Simulation summary

formula & symmetry & case & functional & remark & magnetic moment [μB/atom] \\
\hline
VAu$_3$ & No. 194 & - & MS-PBEl & not the ground state & 0.7 \\
Eu$_2$Ti$_2$O$_5$ & No. 123 & - & HSEsol & - & 1.6 \\
FeNiB$_2$(010) surface & No. 11 & 9.0 Å film & DFT-PBEsol & - & 0.1 \\
CrNi$_5$(10-10) surface & No. 189 & 7.4 Å film & DFT-r2SCAN & - & 1.1 \\